According to PBE, half-Heusler MgNiBi (space group F-43m) has a D_calc of 7.84 g/cm³, a decomposition energy ΔE_d (compound minus competing phases) of -36 meV per atom, an energy of cohesion of 3.14 eV atom⁻¹ and an electronic density of states at the Fermi level N(E_F) of 0.49 per eV per atom.
At the r2SCAN+rVV10 level, ThHf2Te6 (space group P-31m) shows a D_calc of 7.34 g/cm³, a decomposition energy ΔE_d (compound minus competing phases) of 54 meV per atom and an energy of cohesion of 4.94 eV atom⁻¹.
At the r2SCAN level, LiNbN2 (space group R-3m, no. 166) shows a D_calc of 5.10 g/cm³, a decomposition energy ΔE_d (compound minus competing phases) of 42 meV per atom and an energy of cohesion of 5.50 eV atom⁻¹.
Measurements on La2PdO4 (I4/mmm) find a density of 7.177 g/cm³ (powder, X-ray). At the PBE level, T′-La2PdO4 (space group I4/mmm) (no spin) shows a D_calc of 7.03 g/cm³, an energy of cohesion of 6.08 eV atom⁻¹ and an electronic density of states at the Fermi level N(E_F) of 0.50 per eV per atom.
According to r2SCAN+rVV10, Tl3LuNb2O8 (space group P-3m1, no. 164) has a D_calc of 7.51 g/cm³, a decomposition energy ΔE_d (compound minus competing phases) of 64 meV per atom and an energy of cohesion of 5.85 eV atom⁻¹.
According to r2SCAN, CuBS2 (space group I-42d, no. 122) has a D_calc of 4.09 g/cm³, a decomposition energy ΔE_d (compound minus competing phases) of -16 meV per atom and an energy of cohesion of 4.44 eV atom⁻¹.
At the r2SCAN+U level, RbAcV2O6 (space group P4/mmm, no. 123) shows a D_calc of 5.38 g/cm³.
In the lab, Mg2Si (Fm-3m) shows a density of 2 g/cm³ (293 K, approximate value). According to PBE, Mg2Si (space group P-62m, no. 189) has a D_calc of 2.15 g/cm³, a decomposition energy ΔE_d (compound minus competing phases) of 57 meV per atom, an energy of cohesion of 2.62 eV atom⁻¹ and an electronic density of states at the Fermi level N(E_F) of 0.23 per eV per atom.
According to r2SCAN+rVV10, anti-Ruddlesden-Popper Ba4Sb2O (space group I4/mmm, no. 139) has a D_calc of 5.35 g/cm³, a decomposition energy ΔE_d (compound minus competing phases) of -62 meV per atom and an energy of cohesion of 4.29 eV atom⁻¹.
At the r2SCAN level, YbTaB2 (space group Amm2) shows a D_calc of 11.23 g/cm³, a decomposition energy ΔE_d (compound minus competing phases) of 252 meV per atom, an energy of cohesion of 5.97 eV atom⁻¹ and an electronic density of states at the Fermi level N(E_F) of 0.83 per eV per atom.
According to r2SCAN, Mg4Ir4GaP (space group C2, no. 5) has a D_calc of 9.29 g/cm³, a decomposition energy ΔE_d (compound minus competing phases) of -36 meV per atom, an energy of cohesion of 4.73 eV atom⁻¹ and an electronic density of states at the Fermi level N(E_F) of 0.16 per eV per atom.
According to r2SCAN+U, BiNiReO6 (space group Cc, no. 9) has a D_calc of 6.74 g/cm³ and a decomposition energy ΔE_d (compound minus competing phases) of 47 meV per atom.
According to r2SCAN+rVV10, KSc(CO3)2 (space group R-3, no. 148) has a D_calc of 2.72 g/cm³ and an energy of cohesion of 6.07 eV atom⁻¹.
At the PBE level, Ca2MnP2 (space group Ibam, no. 72) shows a D_calc of 3.01 g/cm³, a decomposition energy ΔE_d (compound minus competing phases) of -1 meV per atom and an energy of cohesion of 3.90 eV atom⁻¹.
At the PBE level, Mn3Fe2OsPt4 (space group P4/mmm, no. 123) shows a D_calc of 14.65 g/cm³, a decomposition energy ΔE_d (compound minus competing phases) of 39 meV per atom, an energy of cohesion of 5.50 eV atom⁻¹ and an electronic density of states at the Fermi level N(E_F) of 0.38 per eV per atom.
At the r2SCAN+rVV10 level, RbCaLuSe3 (space group P3m1, no. 156) shows a D_calc of 5.26 g/cm³ and an energy of cohesion of 4.64 eV atom⁻¹.
At the r2SCANh level, LiBeB3N4 (space group R3m, no. 160) shows a D_calc of 2.18 g/cm³.
According to r2SCAN, GdNi3Al2 (space group P6/mmm, no. 191) has a D_calc of 7.24 g/cm³, a decomposition energy ΔE_d (compound minus competing phases) of 8 meV per atom, an energy of cohesion of 4.76 eV atom⁻¹ and an electronic density of states at the Fermi level N(E_F) of 0.46 per eV per atom.
In the lab, Sr2Nb2O7 (Cmc21) shows a density of 5.206 g/cm³ (from XRD lattice parameters). According to r2SCAN, layered perovskite Sr2Nb2O7 (space group Cmc2_1, no. 36) has a D_calc of 5.15 g/cm³, a decomposition energy ΔE_d (compound minus competing phases) of -9 meV per atom and an energy of cohesion of 6.50 eV atom⁻¹.
At the r2SCAN+rVV10 level, TlPbF3 (space group P4/nmm, no. 129) shows a D_calc of 8.25 g/cm³, a decomposition energy ΔE_d (compound minus competing phases) of 16 meV per atom and an energy of cohesion of 3.92 eV atom⁻¹.
According to r2SCAN, Mn2CrTaO6 (space group R3, no. 146) has a D_calc of 6.72 g/cm³, a decomposition energy ΔE_d (compound minus competing phases) of 42 meV per atom and an energy of cohesion of 5.96 eV atom⁻¹.
According to PBE, Zr2C (space group Pa-3, no. 205) has a D_calc of 6.64 g/cm³, a decomposition energy ΔE_d (compound minus competing phases) of 341 meV per atom, an energy of cohesion of 7.07 eV atom⁻¹ and an electronic density of states at the Fermi level N(E_F) of 0.91 per eV per atom.
According to r2SCAN, CeFe8Rh4 (space group I4/mmm, no. 139) has a D_calc of 8.68 g/cm³, a decomposition energy ΔE_d (compound minus competing phases) of 165 meV per atom, an energy of cohesion of 4.96 eV atom⁻¹ and an electronic density of states at the Fermi level N(E_F) of 0.75 per eV per atom.
According to r2SCAN+U, FeSb2O6 (space group P4_2/mnm, no. 136) has a D_calc of 6.36 g/cm³, a decomposition energy ΔE_d (compound minus competing phases) of -18 meV per atom and an electronic density of states at the Fermi level N(E_F) of 0.02 per eV per atom.
At the r2SCAN+rVV10 level, Cs2Cd6Te7 (space group P-3, no. 147) shows a D_calc of 5.84 g/cm³, a decomposition energy ΔE_d (compound minus competing phases) of 35 meV per atom and an energy of cohesion of 2.50 eV atom⁻¹.
According to r2SCAN+D3, (NS2Cl4)2(SO4) (space group P1, no. 1) has a D_calc of 2.16 g/cm³.
According to r2SCAN, BaBe(BF4)F3 (space group P21) has a D_calc of 3.72 g/cm³, a decomposition energy ΔE_d (compound minus competing phases) of 12 meV per atom and an energy of cohesion of 5.44 eV atom⁻¹.
At the r2SCAN+U level, KV4O5 (space group P1) shows a D_calc of 4.86 g/cm³ and a decomposition energy ΔE_d (compound minus competing phases) of 34 meV per atom.
In experiments on BaSnS2 (P21/c), the density is 4.65 g/cm³ (monoclinic, calculated from X-ray cell). At the r2SCAN+rVV10 level, BaSnS2 (space group P2_1/c, no. 14) shows a D_calc of 4.72 g/cm³ and an energy of cohesion of 4.41 eV atom⁻¹.
According to r2SCAN, CsAu2As (space group Pnma, no. 62) has a D_calc of 7.60 g/cm³, a decomposition energy ΔE_d (compound minus competing phases) of -12 meV per atom and an energy of cohesion of 3.06 eV atom⁻¹.
At the r2SCAN level, MnNi2As (space group Fm-3m, no. 225) shows a D_calc of 8.36 g/cm³, a decomposition energy ΔE_d (compound minus competing phases) of 150 meV per atom, an energy of cohesion of 4.03 eV atom⁻¹ and an electronic density of states at the Fermi level N(E_F) of 0.48 per eV per atom.
According to r2SCAN+U, PbBeMnO4 (space group Pnma, no. 62) has a D_calc of 6.75 g/cm³ and a decomposition energy ΔE_d (compound minus competing phases) of 64 meV per atom.